Computed values

Task: estimate the SCAN+rVV10 result for Ge₄P₅N₃ (No. 146) (remark: doubtful: it includes the strain energy of another functional's geometry).
Answer: formation energy referenced to the Pa-3 phases of GeN₂ and GeP₂ 141.1 meV atom⁻¹